DFT results

When the C1 N3 Ta4 (11-20) surface (P-6m2) (5.9 Å film) is calculated with r²SCAN+SOC, the work function is 4.5 eV. When the (110) surface of MgAg2Cu (Fm-3m) (4.4 Å film) is calculated with PBEsol (remark: doubtful: the k-mesh, or the interpolation on it, may be too coarse), the work function is 4.2 eV. When the Ba1 P1 Pd1 (11-20) surface (P-6m2) (4.2 Å film) is calculated with r2SCAN, the work function is 2.7 eV. When the Au3 Pd8 (001) surface (C2/m) (9.7 Å film) is calculated with HSE06, the work function is 5.0 eV. When a sheet of stage-2 LiC12 (3 layers) is calculated with r²SCAN+D3(BJ) (remark: doubtful), the work function is 3.3 eV. We ran r2SCAN on a (010) film of Fe1 Ga1 Sc4 (about 12 Å thick (on the ordered crystal's own axes)) and found that its work function is 3.3 eV. When a sheet of Hf2 S1 Se5 Ta1 is calculated with HSE06, the work function is 4.9 eV. We ran HSE06 on the (001) surface of HfTiN (C2/m) (19.4 Å film) and found that its work function is 3.8 eV. We ran r2SCAN on the Hf5 Rh1 Sb2 (101) surface (I4/mcm) (7.3 Å film) and found that its work function is 3.7 eV. We ran HSE06 on a (11-20) film of B1 Ir1 (about 14 Å thick, with Rh for the outermost Ir) and found that its work function is 5.1 eV. When the Ag1 Ni2 Sn1 (100) surface (Ama2) (8.8 Å film) is calculated with WC, the work function is 4.6 eV. When the Ir1 Ti1 Zn2 (001) surface (P2_1/m) (10.0 Å film) is calculated with r2SCAN, the work function is 4.5 eV. When the (010) surface of NaO3 (Imm2) (13.5 Å film) is calculated with HSE06, the work function is 5.8 eV. We ran LDA on the Al1 Co1 Rh1 Ru1 (11-20) surface (P3m1) (8.2 Å film) and found that its work function is 4.7 eV. We ran r²SCAN+rVV10 on the (10-11) surface of Ta7Cr6 (R-3m) (4.2 Å film) and found that its work function is 4.0 eV. When the (001) surface of CoPdNi (C2/m) (10.1 Å film) is calculated with PBEsol, the work function is 4.7 eV.